Calculated properties

crystal & space group & case & functional & result \\
\hline
CaF2-type cobalt disilicide(1 1 1) slab & - & 6.2 Å thick film & PBE & mean nearest-neighbour (NN) spacing 2.304 Å; film thickness measured between the outermost atomic centers 4.478 Å; smallest interatomic separation 2.295 Å \\
Ta2Rh2TeS7 & - & sheet & PBE & mean nearest-neighbour (NN) spacing 2.415 Å; thickness excluding van der Waals radii 3.274 Å; a 3.505 Å; unit-cell edge length b 11.63 Å; average distance from Te to its 3 nearest neighbors 2.626 Å; average distance from S to its 3 nearest neighbors 2.454 Å \\
Li$_2$O$_2$Pd(0 1 0) slab & #71 & 3.8 Å thick film & PBE & mean nearest-neighbour (NN) spacing 1.935 Å; film thickness measured between the outermost atomic centers 1.861 Å; smallest interatomic separation 1.905 Å \\
fcc lanthanum(0 0 1) slab & #225 & 12.8 Å thick film & r2SCAN & mean nearest-neighbour (NN) spacing 3.595 Å; film thickness measured between the outermost atomic centers 9.986 Å; smallest interatomic separation 3.570 Å \\
rocksalt zirconium nitride(0 0 1) slab & - & 18.2 Å thick film & PBEsol & mean nearest-neighbour (NN) spacing 2.237 Å; film thickness measured between the outermost atomic centers 16.03 Å; smallest interatomic separation 2.146 Å \\
Al$_2$Ni(0 0 1) slab & #71 & 12.0 Å thick film & PBE & mean nearest-neighbour (NN) spacing 2.563 Å; film thickness measured between the outermost atomic centers 10.77 Å; smallest interatomic separation 2.543 Å \\
SnPtSe4 & P21/m & sheet, 1 layer & rev-vdW-DF2 & mean nearest-neighbour (NN) spacing 2.584 Å; thickness excluding van der Waals radii 3.257 Å; a 3.784 Å; unit-cell edge length b 13.01 Å \\
Pt2Mo-type Ni$_2$V(0 1 0) slab & - & 5.3 Å thick film & PBEsol & mean nearest-neighbour (NN) spacing 2.459 Å; film thickness measured between the outermost atomic centers 3.488 Å; smallest interatomic separation 2.440 Å \\
AgIrLa$_2$Sb$_2$(11$\bar{2}$0) slab & #160 & 7.1 Å thick film & PBE & mean nearest-neighbour (NN) spacing 2.754 Å; film thickness measured between the outermost atomic centers 6.162 Å; smallest interatomic separation 2.552 Å \\
In3GaTe4 & Pm & sheet, 3 layers & r²SCAN+D3(BJ) & mean nearest-neighbour (NN) spacing 2.727 Å; thickness excluding van der Waals radii 23.13 Å; average interlayer spacing 8.804 Å \\
Al$_2$Cu & - & (001) surface slab, slab thickness ca. 13 Å, Miller indices {111} in the underlying cubic lattice, Ni substitution at the outermost Cu positions & PBEsol & mean nearest-neighbour (NN) spacing 2.528 Å; thickness excluding van der Waals radii 11.11 Å; nearest-neighbour distance from a substitution site to the rest of the slab 2.441 Å \\
HgTe$_2$Zn(11$\bar{2}$0) slab & #160 & 6.7 Å thick film & PBEsol & mean nearest-neighbour (NN) spacing 2.639 Å; film thickness measured between the outermost atomic centers 5.007 Å; smallest interatomic separation 2.578 Å \\